Zn2CdSTe2 (space group I-4m2, #119) / r²SCAN / heat of formation -0.63 eV/atom
(11-20) AlIn4N3P2 surface (space group R3m, #160), 7.3 Å film / HSE / calculated Eg (direct) 1.323 eV
Zr2S3Se (space group C2/m) / HSE06+D3 / cell length a 16.16 Å / unit-cell edge length b 3.694 Å / c-axis lattice parameter 12.77 Å / ρ 4.023 g cm⁻³ / average nearest-neighbor distance 2.566 Å / β angle of the conventional unit cell 129.2 degrees
Zr-Rh-Au compound ZrRhAu (space group I4mm, #107), Mn-for-Rh substitution, 1 in 9 / r²SCAN / cell length a 3.463 Å / c-axis lattice parameter 8.855 Å / average distance from the dopant site to its 14 nearest neighbors 3.033 Å / lattice volume change on a per-atom basis 0.674 %